Calculated properties

compound	symmetry	method	result
LaSrNaH₆	P3, #143	r2SCAN	computed energy band gap 3.5 eV
Os₄CeLaB₄	F222, #22	PBE	net magnetization 0.0 μB per atom
Na₂O	Pnma, #62	HSE06	computed min. direct gap 2.47 eV
Bi₂MnSc	P6̄m2, #187	r2SCAN	crystallographic density D_x 8.30 g/cm3; decomposition energy ΔE_d (compound minus competing phases) 31 meV atom⁻¹; E_coh 3.37 eV/atom; density of states at the Fermi level 0.32 per eV per atom
La6UO12	R-3	r2SCAN	shear modulus 53 GPa; E 140 GPa
BeK₄P₂	R3̄m, #166	HSE06	computed energy band gap 1.9 eV
Li6SiS4I2	P1	diffusion Monte Carlo on cohesion (with LDA's fixed nodes, against r2SCAN)	diffusion Monte Carlo correction to the cohesive energy 0.08 eV/atom
U₃BC₃	P4/mmm, #123	r2SCAN	crystallographic density D_x 12.75 g/cm3; decomposition energy ΔE_d (compound minus competing phases) 23 meV atom⁻¹; E_coh 6.84 eV/atom; density of states at the Fermi level 0.86 per eV per atom